According to r2SCAN meta-GGA, HfPb2Si3N8 in Pm (remark: doubtful: it includes the strain energy of another functional's geometry) has a ΔH_mix relative to Pb3Si3N8 (P-6) and Hf3Si3N8 (P-6) of 0.267 meV per atom.